First-principles data

formula, symmetry, case, method, remark, electronic density of states near the Fermi level (within about 0.2 eV) [states/eV per atom]
ordered W0.5Mo0.5SiC2, P3m1, -, DFT (r2SCAN), -, 0.418
Mo2 Ru1 Ti2, I4/mmm, "(110) slab, film thickness 4.4 Å", rev-vdW-DF2, -, 1.188
Ag2 Pd1 Y3, P4/mmm, "(110) slab, film thickness 10.0 Å", optB88-vdW, -, 0.839
SrLaCu2As2, P-3m1, -, hybrid DFT (HSE06), -, 0.287
In1 Pd7 Sb2, I4/mmm, "(100) slab, film thickness 6.0 Å", DFT-PBEsol, -, 0.417
Ag3 Pt1, Pm-3m, "(311) slab, film thickness 4.8 Å", DFT-PBEsol, doubtful, 0.345
CrB-type YGe, -, "(110) slab, film thickness 11.8 Å", DFT-PBEsol, -, 0.681
beta-TiCu3, -, -, hybrid DFT (HSE06), -, 0.524
Ir1 Zn8, -, "(100) surface slab, approximately 8 Å thick, {110} in cubic notation, with cadmium replacing the outermost zinc", DFT (r2SCAN), doubtful, 0.326
Al1 Au1 Hf1 Ni1, P-3m1, "(10-10) slab, film thickness 7.3 Å", DFT-PBEsol, -, 0.668
P2 Y1 Zr1, R-3m, "(10-10) slab, film thickness 6.6 Å", r2SCAN+D3(BJ), -, 0.626
Mo1 Ni1 Ru2, Imm2, "(100) slab, film thickness 5.4 Å", DFT (r2SCAN), -, 1.351